| Crystal | Case | Functional | Remark | Result |
|---|---|---|---|---|
| S substituting for Al at the NiAl(110)/Ta-terminated WC-type TaN(0001) coincidence interface | interfacial solute density of one atom per 1.51 nm², 13:20 surface cells in coincidence at 16.1°, TaN side strained by 1.5% and -0.6% | r²SCAN | not checked against measurements; an idealized interface, with no sites tried inside the TaN; the host has moments that may be an artifact; the conductor would break within itself first | surface segregation energy from a substitutional site in bulk NiAl to the TaN fracture surface (negative if favorable) -4.22 eV |
| Cl substituting for Al at the coincidence interface of NiAl(110) with bcc Ta(110) | area per solute 0.70 nm², surface cell ratio 2:3, relative rotation 0°, residual Ta strain 0.1% / 0.1% | r²SCAN | not checked against measurements; an idealized interface, with no sites tried inside the Ta; the conductor would break within itself first | E_seg^FS, substitutional solute from bulk NiAl to the NiAl fracture surface (negative = bound) -3.93 eV |